- otherwise chlorine-covered silicon (001)-(2×1) surface, reaction SiH2(g) → SiH2* (addition to dangling bonds; the Si atom bridges the two sites) at the two atoms of one dimer (bare Si and bare Si), 2.36 nm² supercell: r2SCAN+rVV10 (remark: a structure isn't fully relaxed) ZPE(product) − ZPE(separated reactants) 0.16 eV